Calculated properties

compound; space group; system; method; density of states within about 0.4 eV of the Fermi energy [states/eV per atom]
tetragonal BaPt2Zn2; I4/mmm, no. 139; La incorporated on the Ba sublattice (La_Ba), substituted fraction x = 1/5; TM; 0.405
tetragonal La2Y2O; P4/mmm, no. 123; -; GGA-PBEsol; 0.989